Ni-Cu-In-Bi compound Ni2Cu2InBi [P-6m2] / r2SCAN / formation energy 0.15 eV per atom
iron nickel boride FeNi7B4 [Cmm2] / r²SCAN+rVV10 (remark: doubtful: it includes the strain energy of another functional's geometry) / formation energy -0.27 eV per atom
Sn6Ge3Si5 [R3m] / mBEEF (remark: doubtful: it includes the strain energy of another functional's geometry) / formation energy 0.16 eV per atom
La4AsTe7 [P-4m2] / SevenNet-0 (machine-learned potential) / formation energy -1.40 eV per atom